{"compound": "Y3Rh8Ga", "space_group": "Cm", "system": "neutral Y vacancy (next to 3 Ga, 12 Rh and 1 Y), 36-atom cell, from the pure elements", "method": "HSE06", "remark": "doubtful: it includes the strain energy of another functional's geometry", "defect formation energy [eV]": 3.07}
{"compound": "Ti3NbAl2C2", "space_group": "P3m1", "system": "neutral Nb-on-Ti antisite (site 3 of 3), 32-atom cell, from the pure elements", "method": "rSCAN", "remark": "doubtful: it includes the strain energy of another functional's geometry", "defect formation energy [eV]": 0.21}
{"compound": "Zr2Co2Au", "space_group": "P4/mbm, tetragonal", "system": "neutral point defect Co_Zr, 30-atom cell, from the pure elements", "method": "HSE06", "remark": "doubtful: it includes the strain energy of another functional's geometry", "defect formation energy [eV]": -5.46}
{"compound": "CaZn2Sn2", "space_group": "P4/nmm, tetragonal", "system": "neutral point defect Sn_Ca, 30-atom cell, from the pure elements", "method": "LDA", "remark": "doubtful: it includes the strain energy of another functional's geometry", "defect formation energy [eV]": 2.52}
{"compound": "PtPdSi", "space_group": "P4/nmm", "system": "neutral Pt-on-Pd antisite, 24-atom cell, from the pure elements", "method": "HSE06", "remark": "doubtful: it includes the strain energy of another functional's geometry", "defect formation energy [eV]": 0.20}
{"compound": "K2AgVCl6", "space_group": "P-3m1, trigonal", "system": "neutral point defect Ag_K, 30-atom cell, from the pure elements", "method": "r2SCAN", "remark": "doubtful: the reference from which the result counts may be unsound", "defect formation energy [eV]": 3.03}
{"compound": "ordered ScGa2.5Al0.5", "space_group": "Pbam, orthorhombic", "system": "neutral point defect Ga_Al, 32-atom cell, from the pure elements", "method": "PBEsol", "defect formation energy [eV]": -0.06}
{"compound": "Ta2CrPd9", "space_group": "P4/mmm, tetragonal", "system": "neutral point defect B_i, 24-atom cell, from the pure elements", "method": "r2SCAN", "defect formation energy [eV]": 1.38}
{"compound": "Ti2NiAl", "space_group": "P4/mmm, tetragonal", "system": "neutral point defect Va_Ni, 32-atom cell, from the pure elements", "method": "MACE-MPA-0 (machine-learned potential)", "defect formation energy [eV]": 1.51}
{"compound": "CaAlB3O7", "space_group": "Cmme", "system": "neutral B vacancy (site 1 of 2), 48-atom cell, from the pure elements", "method": "r2SCAN+D3(BJ)", "defect formation energy [eV]": 11.48}
{"compound": "Zr3Co2Zn", "space_group": "P4/mmm", "system": "neutral N interstitial, 24-atom cell, from the pure elements", "method": "SevenNet-l3i5 (machine-learned potential)", "defect formation energy [eV]": -2.19}
{"compound": "FrRbSb3", "space_group": "Fmmm, orthorhombic", "system": "neutral point defect Fr_Rb, 30-atom cell, from the pure elements", "method": "HSE06", "defect formation energy [eV]": 0.06}
{"compound": "CaPd2Sn", "space_group": "Pmmn", "system": "neutral Pd vacancy, 32-atom cell, from the pure elements", "method": "optB88-vdW", "remark": "doubtful: it includes the strain energy of another functional's geometry", "defect formation energy [eV]": 0.95}
{"compound": "PbCd5S2Se4", "space_group": "Cm, monoclinic", "system": "neutral point defect H_i, 36-atom cell, from the pure elements", "method": "r2SCAN+rVV10", "remark": "doubtful: it includes the strain energy of another functional's geometry", "defect formation energy [eV]": 1.29}
{"compound": "ZrCoZnIn", "space_group": "F-43m, cubic", "system": "neutral point defect In_Zn, 32-atom cell, from the pure elements", "method": "MACE-MPA-0 (machine-learned potential)", "defect formation energy [eV]": 1.03}
{"compound": "Ca3MgO4", "space_group": "P4/mmm, tetragonal", "system": "neutral point defect Va_O (next to 2 Ca and 4 Mg), 32-atom cell, from the pure elements", "method": "HSE06", "remark": "doubtful: it includes the strain energy of another functional's geometry", "defect formation energy [eV]": 6.13}